First-principles data

| Crystal | Space group | Case | Method | Remark | Result |
|---|---|---|---|---|---|
| Ti2Nb3N5 (010) surface | C2/m, #12 | 4.3 Å film | r2SCAN | doubtful | density of states within about 0.2 eV of the Fermi level 0.640 states/eV per atom |
| Sc3Si5 | P31m, #157 | point defect Si_i^{0}, 24-atom cell, Sc-rich | MACE-MPA-0 (machine-learned potential) | - | formation energy 2.3 eV |
| Y2FeGa6 | - | thin film exposing the (111) face, about 15 Å thick (on the ordered crystal's own axes), with Al for the outermost Ga | HSE06 | - | magnetic moment 0.3 μB/atom |
| Al2Te2ClBr | Cm, #8 | - | M05 | - | calculated widest gap near the Fermi level 3.700 eV; calculated gap between filled and empty levels 3.700 eV |
| AlB2P3 | P3m1, #156 | point defect Se_P (site 4 of 6), 1 in 18 | PBEsol | - | substitution energy 0.6 eV |
| ordered Ge0.1875Si0.8125 | C2, #5 | point defect V_Si^{0} (site 4 of 7), 48-atom cell, Ge-rich | PBEsol | - | formation energy 3.4 eV |
| ordered Ta0.5Nb0.5C (100) surface | P4/nmm, #129 | 6.3 Å film | r2SCAN+SOC | - | work function 4.1 eV |
| Mn2VS4 (001) surface | C2/m, #12 | 10.4 Å film | HSE06 | doubtful | work function 5.6 eV |